First-principles data

crystal & case & method & remark & shortest H_ads–Ga_surf bond distance [Å] & largest-magnitude change in Si-H bond length on adsorption (signed) [Å] \\
\hline
trisilylamine (TSA) on the bare GaN(10-10) surface & coverage 1.01 per nm², intact & r2SCAN+rVV10 & at best metastable, as a reacted form is lower in r2SCAN+rVV10 & 1.95 & 0.033 \\